Within HSE06 with r2SCAN's spin-orbit shift, CF on Bi2Te2S is found to have a computed band gap of CF of 4.91 eV.
Within HSE06 with r2SCAN's spin-orbit shift, the HgI₂/PbBi₂Te₄ vdW heterojunction is found to have a computed band gap of HgI₂ of 2.56 eV.
the In2Se3-tet/PbBi₂Te₄ vdW heterojunction was studied in HSE06 with r2SCAN's spin-orbit shift, where its computed band gap of In₂Se₃-tet equals 1.50 eV.
Within HSE06 with r2SCAN's spin-orbit shift, GeI2 on Bi2Te3 is found to have a computed band gap of GeI₂ of 2.66 eV.
the CdI₂/Bi₂Te₃ vdW heterojunction was studied in HSE06 with r2SCAN's spin-orbit shift, where its computed band gap of CdI₂ equals 3.12 eV.
the PtSe₂/Bi₂Te₃ vdW heterojunction was studied in HSE06 with r2SCAN's spin-orbit shift, where its computed band gap of PtSe₂ equals 1.74 eV.
the SnS₂/PbBi₂Te₄ vdW heterojunction was studied in HSE06 with r2SCAN's spin-orbit shift, where its computed band gap of SnS₂ equals 2.46 eV.
the MoSeS/Bi₂Te₃ vdW heterojunction was studied in HSE06 with r2SCAN's spin-orbit shift, where its computed band gap of MoSeS equals 1.94 eV.